With DFT (r2SCAN), we obtain for Co2NdGe2 (space group I4/mmm, #139) a ratio of absorption cross-section to particle volume for a small sphere suspended in water at wavelengths of 400 to 700 nm of 17 μm²/μm³ and a ratio of absorption cross-section to particle volume for a small sphere suspended in water at wavelengths of 700 to 1350 nm of 7.9 μm²/μm³.